First-principles data

Task: estimate the optB88-vdW//rev-vdW-DF2 result for the reaction Ru(EtCp)(dmpd)* → Ru(cyclo[C(CHCH3)CHCHCHCH])(dmpd)* + H* on Ru(0001) precovered with 7.5 NH per nm² (1.59 nm² cell, dmpd: 2,4-dimethylpentadienyl) (remark: the same calculation in rev-vdW-DF2 missed its lab check on clean surfaces' barriers; it binds differently on the clean surface).
Answer: energy of the transition state less that on the clean surface, both relative to the gas 0.97 eV

Q: What does RPBE//rev-vdW-DF2 give for the surface reaction MoF₆_ads → MoF₅_ads + F_ads on Mo(110) with 5.3 × 10¹⁴ cm⁻² of preadsorbed CH₃ (1.12 nm² of surface per periodic cell) (remark: the barrier may be too high, as the path starts above the reactants' lowest state; it binds differently on the clean surface; the clean surface's value is doubtful)?
A: The energy of the transition state less that on the clean surface, both relative to the gas is 1.02 eV.

Task: estimate the optB88-vdW//rev-vdW-DF2 result for RhCl(CO)(a) → RhCl(a) + CO(a) on oxygen-precovered rhodium (111) at 7.9 O nm⁻² (1.01 nm² of surface per periodic cell) (remark: the same calculation in rev-vdW-DF2 missed its lab check on clean surfaces' barriers; the barrier may be too high, as the path starts above the reactants' lowest state; the layer rearranges into a higher form than its reference, and a lower one may exist; the search may have missed a lower arrangement of the layer).
Answer: energy of the transition state less that on the clean surface, both relative to the gas 2.17 eV